Simulation summary

r2SCAN+U shifted to the HSE06 gap run on F6NiRb2Zn (Fm-3m) finished: refractive index at long wavelengths = 1.53, electronic permittivity = 2.35, refractive index at 589 nm = 1.54, Abbe number = 84, onset of direct absorption at 1 per μm = 6.49 eV, calculated onset above band gap = 0.45 eV
r2SCAN+rVV10 shifted to the HSE06 gap run on C4H4O4 (Pc) finished: refractive index at long wavelengths = 1.69, electronic permittivity = 2.86, refractive index at 589 nm = 1.72, birefringence at long wavelengths = 0.483, birefringence at 589 nm = 0.536, Abbe number = 28
r2SCAN+rVV10 shifted to the HSE06 gap run on Pb4S5Sr (Immm) finished: refractive index at long wavelengths = 3.25, electronic permittivity = 10.6, refractive index at 589 nm = 3.92, birefringence at long wavelengths = 0.169, birefringence at 589 nm = 0.330, onset of direct absorption at 1 per μm = 1.61 eV
r2SCAN+U+rVV10 shifted to the HSE06 gap run on Cl4RbTi (C2/c) finished: refractive index at long wavelengths = 1.72, electronic permittivity = 2.95, refractive index at 589 nm = 1.76, birefringence at long wavelengths = 0.062, birefringence at 589 nm = 0.075, onset of direct absorption at 1 per μm = 2.99 eV